First-principles data

Compound & Space group & System & Method & Result \\
\hline
tetragonal ordered Cs0.5Na0.5SrRu3As3 & P4mm, no. 99 & - & r²SCAN+rVV10 & formation enthalpy -0.64 eV/atom \\
monoclinic Cu11Au7Si2 & C2/m, no. 12 & (100) facet & r²SCAN & surface formation energy 1.08 J m⁻² \\
TaAu4Al & Cmmm & - & r²SCAN & cell volume per atom 17.0 Å^3/atom \\
monoclinic CuNbO4 & P2/c, no. 13 & - & r²SCAN & rigidity modulus 78 GPa; modulus of elasticity in tension 206 GPa \\